DFT results

r2SCAN+rVV10 run on Rb2MgSiTe4 [I-42m] finished: elastic shear modulus = 12 GPa, elastic modulus = 31 GPa
r²SCAN run on ZnSb2F8 [C2/m] finished: elastic shear modulus = 15 GPa, elastic modulus = 40 GPa
r²SCAN run on rock-salt dysprosium monoselenide finished: elastic shear modulus = 37 GPa, elastic modulus = 97 GPa
r²SCAN run on CdAlSbTe [R3m] finished: elastic shear modulus = 22 GPa, elastic modulus = 58 GPa
r2SCAN+U run on NaGdTiO4 [Pbcm] finished: elastic shear modulus = 53 GPa, elastic modulus = 138 GPa
r²SCAN run on Ca7TiRu16O48 [P31m] finished: elastic shear modulus = 46 GPa, elastic modulus = 121 GPa
r²SCAN run on LaIr2P [P6222] finished: elastic shear modulus = 51 GPa, elastic modulus = 141 GPa
r²SCAN run on MgCoNi [Amm2] finished: elastic shear modulus = 60 GPa, elastic modulus = 156 GPa
PBEsol run on Mo5B6 [Cmmm] finished: elastic shear modulus = 203 GPa, elastic modulus = 506 GPa
r²SCAN run on TiTaRe2 [Fm-3m] finished: elastic shear modulus = 125 GPa, elastic modulus = 325 GPa
r²SCAN run on Lu2Ir5B4 [Fmmm] finished: elastic shear modulus = 119 GPa, elastic modulus = 307 GPa
r²SCAN run on Y12Cu5Sb [Immm] finished: elastic shear modulus = 24 GPa, elastic modulus = 64 GPa
r2SCAN+rVV10 run on Fe7Ge3 [R-3m] finished: elastic shear modulus = 28 GPa, elastic modulus = 79 GPa
r2SCAN+rVV10 run on YPtAs [P63/mmc] finished: elastic shear modulus = 52 GPa, elastic modulus = 136 GPa
r²SCAN run on ScCuGe [Pnma] finished: elastic shear modulus = 64 GPa, elastic modulus = 161 GPa
r²SCAN run on NaTl-type NaIn finished: elastic shear modulus = 17 GPa, elastic modulus = 43 GPa
r²SCAN run on Cr2C (dichromium carbide) [Pnnm] finished: elastic shear modulus = 107 GPa, elastic modulus = 250 GPa
r²SCAN run on Dy3SiS2 [Immm] finished: elastic shear modulus = 60 GPa, elastic modulus = 147 GPa
PBEsol run on Ni3Cu2Al [P-3m1] finished: elastic shear modulus = 79 GPa, elastic modulus = 208 GPa
r2SCAN+U run on Ca15Cu16CrO32 [C2/m] finished: elastic shear modulus = 55 GPa, elastic modulus = 144 GPa
r²SCAN run on Ga7Si8AsO28 [P1] finished: elastic shear modulus = 64 GPa, elastic modulus = 163 GPa
r2SCAN+rVV10 run on CuCd2GaTe4 [I-42m] finished: elastic shear modulus = 19 GPa, elastic modulus = 50 GPa
r2SCAN+rVV10 run on Al2Si4O10(O2) [P-1] finished: elastic shear modulus = 40 GPa, elastic modulus = 98 GPa
r²SCAN run on La3O3Se [C2/m] finished: elastic shear modulus = 27 GPa, elastic modulus = 72 GPa
r2SCAN+D4 run on Tb2GeCl2 [P-3m1] finished: elastic shear modulus = 19 GPa, elastic modulus = 46 GPa
r²SCAN run on YZnSn2 [P4/nmm] finished: elastic shear modulus = 36 GPa, elastic modulus = 91 GPa
r2SCAN+U run on FePO4·H2O [C2/c] finished: elastic shear modulus = 45 GPa, elastic modulus = 113 GPa
r²SCAN run on Ba2Co3O8 [R-3m] finished: elastic shear modulus = 41 GPa, elastic modulus = 110 GPa
r²SCAN run on Fe4Ni15As [P4/mmm] finished: elastic shear modulus = 97 GPa, elastic modulus = 252 GPa
r2SCAN+U run on CaV2O4 [P21/c] finished: elastic shear modulus = 101 GPa, elastic modulus = 257 GPa
r2SCAN+rVV10 run on Ca2Mg(CO3)3 [P-3c1] finished: elastic shear modulus = 42 GPa, elastic modulus = 111 GPa
r²SCAN run on ZnAl2S4 (zinc thioaluminate) [I-4] finished: elastic shear modulus = 32 GPa, elastic modulus = 79 GPa